{"formula": "CaGd2O4", "sg": "Fd-3m", "xc": "HSE", "theoretical band gap [eV]": 5.4}
{"formula": "hausmannite (manganese(II,III) oxide)", "xc": "HSE", "theoretical band gap [eV]": 2.9}
{"formula": "Mg6GeO8", "sg": "Fm-3m", "xc": "HSE", "theoretical band gap [eV]": 6.2}
{"formula": "Cd2MnTe3", "sg": "P3m1", "xc": "HSE", "theoretical band gap [eV]": 1.9}
{"formula": "BaTe2O6", "sg": "Cmcm", "xc": "HSE", "theoretical band gap [eV]": 3.3}
{"formula": "CaY2Te4", "sg": "P2/m", "xc": "r²SCAN", "theoretical band gap [eV]": 1.0}
{"formula": "Tl3BS3", "sg": "P21/m", "xc": "DD-RSH-CAM with spin-orbit coupling", "theoretical band gap [eV]": 1.5}
{"formula": "Ba2Zn(PO4)2", "sg": "C2/m", "xc": "HSE", "theoretical band gap [eV]": 5.4}
{"formula": "KPF6", "sg": "Fm-3m", "xc": "HSE", "theoretical band gap [eV]": 9.5}
{"formula": "Cu3MgFe2O8", "sg": "R-3m", "xc": "r2SCAN+U", "theoretical band gap [eV]": 0.0}
{"formula": "L11 NiCu", "xc": "r²SCAN", "theoretical band gap [eV]": 0.0}
{"formula": "BaSi2-type barium digermanide", "xc": "HSE", "theoretical band gap [eV]": 0.9, "observed": "band gap = 1.0 eV (orthorhombic)"}
{"formula": "BeAl2SiN4", "sg": "I-4", "xc": "HSE", "theoretical band gap [eV]": 4.7}
{"formula": "K2ZnO2", "sg": "Ibam", "xc": "HSE", "theoretical band gap [eV]": 3.7}
{"formula": "Mg2ZnS3", "sg": "Cc", "xc": "HSE", "theoretical band gap [eV]": 4.1}
{"formula": "X2-scandium oxyorthosilicate", "xc": "HSE", "theoretical band gap [eV]": 6.4}
{"formula": "SbTeBr", "sg": "Pnma", "xc": "r2SCAN+rVV10", "theoretical band gap [eV]": 1.2}
{"formula": "Sc4In2O9", "sg": "P-3c1", "xc": "HSE", "theoretical band gap [eV]": 5.4}
{"formula": "K3Cu3P2", "sg": "R-3m", "xc": "HSE", "theoretical band gap [eV]": 2.1}
{"formula": "Mn5O8", "sg": "C2/m", "xc": "PBE0", "theoretical band gap [eV]": 3.4}
{"formula": "SiSeS", "sg": "C2/m", "xc": "r2SCAN+rVV10", "theoretical band gap [eV]": 2.5}
{"formula": "Y5Ge6", "sg": "Cmmm", "xc": "r²SCAN", "theoretical band gap [eV]": 0.0}
{"formula": "magnesium metasilicate", "sg": "P-1", "xc": "DD-RSH-CAM", "theoretical band gap [eV]": 8.6, "observed": "MgSiO3 (enstatite, Pbca): band gap = 8.8 eV (300 K, normal-incidence specular reflectance)"}
{"formula": "ScFe4Ge2", "sg": "P42/mnm", "xc": "r²SCAN", "theoretical band gap [eV]": 0.0}